Calculated properties

orthorhombic AsHfTe [Immm] | r2SCAN meta-GGA | average volume of hafnium atoms by Bader partitioning 14.1 Å^3 | average volume of arsenic atoms by Bader partitioning 23.9 Å^3 | average volume of tellurium atoms by Bader partitioning 29.5 Å^3
orthorhombic AgAu2Mg8 [Immm] | r2SCAN meta-GGA | average volume of magnesium atoms by Bader partitioning 7.7 Å^3 | average volume of silver atoms by Bader partitioning 51.0 Å^3 | average volume of gold atoms by Bader partitioning 51.4 Å^3
Y5PdCu4 [P4/mmm] | r2SCAN meta-GGA | average volume of yttrium atoms by Bader partitioning 16.5 Å^3 | average volume of palladium atoms by Bader partitioning 27.4 Å^3 | average volume of copper atoms by Bader partitioning 24.8 Å^3
Cs3AgMg2Br8 [P-3m1] | r2SCAN+rVV10 | average volume of cesium atoms by Bader partitioning 40.4 Å^3 | average volume of silver atoms by Bader partitioning 19.8 Å^3 | average volume of magnesium atoms by Bader partitioning 6.4 Å^3 | average volume of bromine atoms by Bader partitioning 43.7 Å^3
monoclinic AsP2Sr2Zn2 [C2/m] | r2SCAN meta-GGA | average volume of strontium atoms by Bader partitioning 18.9 Å^3 | average volume of zinc atoms by Bader partitioning 14.9 Å^3 | average volume of arsenic atoms by Bader partitioning 32.0 Å^3 | average volume of phosphorus atoms by Bader partitioning 29.5 Å^3
SrSi(PO4)2 [C2/m] | r2SCAN meta-GGA | average volume of strontium atoms by Bader partitioning 17.3 Å^3 | average volume of silicon atoms by Bader partitioning 2.4 Å^3 | average volume of phosphorus atoms by Bader partitioning 2.7 Å^3 | average volume of oxygen atoms by Bader partitioning 14.3 Å^3
monoclinic As2SiTe3Y6 [C2/m] | r2SCAN+rVV10 | average volume of yttrium atoms by Bader partitioning 16.4 Å^3 | average volume of silicon atoms by Bader partitioning 35.0 Å^3 | average volume of arsenic atoms by Bader partitioning 34.2 Å^3 | average volume of tellurium atoms by Bader partitioning 40.1 Å^3
monoclinic Ca3Ga3Si [C2/m] | r2SCAN meta-GGA | average volume of calcium atoms by Bader partitioning 15.4 Å^3 | average volume of gallium atoms by Bader partitioning 30.7 Å^3 | average volume of silicon atoms by Bader partitioning 26.4 Å^3